Cd3SSeTe in Cc, (0 1 0) face, 7.5 Å film by HSE06 => average nearest-neighbor distance ⟨dNN⟩ 2.567 Å, separation of the film's two opposite outermost atomic planes 6.089 Å, shortest interatomic contact 2.435 Å
NiAl12 in Im-3 by EAM (force field) (remark: without LO-TO splitting) => highest optical phonon frequency at Γ 269 cm-1
KIrS2 in R-3m, (11-20) surface, 5.6 Å film by r²SCAN => E_vac − EF 3.53 eV
Zr3PtNiAuZn3 in P3, Hf(Zr), 1 in 9 by GGA-PBEsol => electronic DOS in a window of about ±0.4 eV centered on the Fermi energy 0.599 states/eV per atom
vacancy-ordered double perovskite cesium tellurium bromide, V(Br)[0], 36-atom cell by LDA => calculated energy of the lowest unoccupied state relative to the highest occupied state 0.276 eV
Rb3PtO4 in I4/mmm, neutral Rb interstitial, 32-atom cell, from the pure elements by MACE-MPA-0 (machine-learned potential) => defect formation enthalpy ΔHf 0.14 eV
weberite-type Na2NiCrF7, V(F)[0] (next to 1 Cr), 44-atom cell, from the pure elements by GGA-PBEsol (remark: not the ground state) => defect formation enthalpy ΔHf 5.08 eV
YHfGe in P4/nmm, Ti substituting for Hf, 1 in 8 by mBEEF => electronic DOS in a window of about ±0.4 eV centered on the Fermi energy 0.740 states/eV per atom
LaRuSn3 in I4mm, (1 0 0) face, 9.5 Å film by optPBE-vdW (remark: doubtful) => electronic DOS in a window of about ±0.2 eV centered on the Fermi energy 0.649 states/eV per atom
TaPt2S3Se3 in P3m1, V(S)[0] (site 2 of 3), 36-atom cell by LDA => electronic DOS in a window of about ±0.4 eV centered on the Fermi energy 0.352 states/eV per atom
HfTiGe in P-62m by PBEsol+DMFT => maximum PM-phase persistent d-shell moment 0.137 Bohr magnetons, max. d-shell μ_inst 1.633 Bohr magnetons, quasiparticle mass enhancement factor m*/mb 1.115
Hf5Sn3B4N4 in Cm by AM05 (remark: doubtful: it includes the strain energy of another functional's geometry) => alloy formation enthalpy from the Cmcm parent compounds Hf2BN and Sn2BN -14.52 meV atom⁻¹